- Ru2TaTi(110) surface [P4/mmm], 8.7 Å film: PBE (remark: doubtful) density of states within about 0.2 eV of the Fermi level 0.739 states/eV per atom
- Mo2WGe4Si2(001) surface [C2/m], 6.2 Å film: PBEsol density of states within about 0.2 eV of the Fermi level 0.677 states/eV per atom
- GeSb2Te4 [R-3m], (10-11) surface, 3.7 Å film: PBE density of states within about 0.2 eV of the Fermi level 0.494 states/eV per atom
- Ti2SiGe [C2/m], (100) surface, 4.3 Å film: PBEsol density of states within about 0.2 eV of the Fermi level 0.544 states/eV per atom
- WC-type VN(11-20) surface [P-6m2], 8.1 Å film: PBEsol density of states within about 0.2 eV of the Fermi level 0.623 states/eV per atom
- AlMgB4 [Immm]: PBEsol density of states within about 0.2 eV of the Fermi level 0.133 states/eV per atom
- TiVO4 [I-4m2], (100) surface, 3.8 Å film: PBE density of states within about 0.2 eV of the Fermi level 0.539 states/eV per atom, spin polarisation near the Fermi level 84.29 %, largest spin moment on one atom 0.585 μB
- Ti4CN3(110) surface [P4/mmm], 8.5 Å film: PBE density of states within about 0.2 eV of the Fermi level 0.381 states/eV per atom
- AuHf2 [I4/mmm]: PBE density of states within about 0.2 eV of the Fermi level 0.360 states/eV per atom, mean Fermi velocity 4.951 10⁵ m/s
- orthorhombic PtSi [Pnma]: LDA density of states within about 0.2 eV of the Fermi level 0.226 states/eV per atom
- ZrHf2CN2(10-10) surface [P-3m1], 5.6 Å film: PBEsol density of states within about 0.2 eV of the Fermi level 0.503 states/eV per atom
- Fe [Fm-3m]: LDA (remark: doubtful) density of states within about 0.2 eV of the Fermi level 1.630 states/eV per atom, mean Fermi velocity 3.774 10⁵ m/s
- TiNi2Al [Fm-3m], (110) surface, 4.2 Å film: PBEsol density of states within about 0.2 eV of the Fermi level 1.158 states/eV per atom
- AlTaCSi [R3m], (11-20) surface, 4.5 Å film: r2SCAN density of states within about 0.2 eV of the Fermi level 0.401 states/eV per atom
- NbMo [Cmmm], (010) surface, 4.6 Å film: AM05 density of states within about 0.2 eV of the Fermi level 1.310 states/eV per atom
- rock-salt LaSb [Fm-3m], (110) surface, 9.1 Å film: PBE (remark: doubtful) density of states within about 0.2 eV of the Fermi level 0.197 states/eV per atom
- In2PAs [R-3m]: r2SCAN density of states within about 0.2 eV of the Fermi level 0.498 states/eV per atom, mean Fermi velocity 6.833 10⁵ m/s
- D022 Al3Ta(100) surface [I4/mmm], 7.7 Å film: r2SCAN density of states within about 0.2 eV of the Fermi level 0.465 states/eV per atom
- TaPt3 [Pmmn], (100) surface, 4.6 Å film: PBEsol density of states within about 0.2 eV of the Fermi level 0.860 states/eV per atom
- MoP2(010) surface [Cmc2_1], 11.2 Å film: PBE density of states within about 0.2 eV of the Fermi level 0.262 states/eV per atom
- D022 Al3V(100) surface [I4/mmm], 9.4 Å film: PBEsol density of states within about 0.2 eV of the Fermi level 0.643 states/eV per atom
- NiPdGe2(100) surface [Pmn2_1], 3.5 Å film: PBEsol density of states within about 0.2 eV of the Fermi level 0.656 states/eV per atom
- V2ZrN3(10-10) surface [P-3m1], 7.8 Å film: PBEsol density of states within about 0.2 eV of the Fermi level 0.559 states/eV per atom
- ThSi2-type BaGe2 [I4_1/amd]: BLYP density of states within about 0.2 eV of the Fermi level 0.387 states/eV per atom
- Si2CGe(100) surface [P-4m2], 15.6 Å film: PBE density of states within about 0.2 eV of the Fermi level 0.111 states/eV per atom
- TaAsP [C2/m], (010) surface, 8.3 Å film: r2SCAN density of states within about 0.2 eV of the Fermi level 0.341 states/eV per atom
- HfZrC2 [P4/mmm]: r2SCAN density of states within about 0.2 eV of the Fermi level 0.120 states/eV per atom
- D019 Co3W [P6_3/mmc]: r2SCAN density of states within about 0.2 eV of the Fermi level 0.598 states/eV per atom, spin polarisation near the Fermi level 19.31 %, largest spin moment on one atom 0.763 μB
- VSr2O4, thin film exposing the (001) face, about 13 Å thick, with Pb for the outermost Sr: PBEsol density of states within about 0.2 eV of the Fermi level 0.394 states/eV per atom, spin polarisation near the Fermi level 84.19 %, largest spin moment on one atom 0.705 μB
- MnNbGe4, thin film exposing the (100) face, about 8 Å thick ({001} on the underlying tetragonal axes): PBE density of states within about 0.2 eV of the Fermi level 0.675 states/eV per atom, spin polarisation near the Fermi level 0.95 %, largest spin moment on one atom 2.261 μB
- Zr2HfN3(10-10) surface [P-3m1], 5.5 Å film: r²SCAN+rVV10 density of states within about 0.2 eV of the Fermi level 0.420 states/eV per atom
- IrCoGeSi [P21], (100) surface, 13.9 Å film: PBEsol density of states within about 0.2 eV of the Fermi level 0.696 states/eV per atom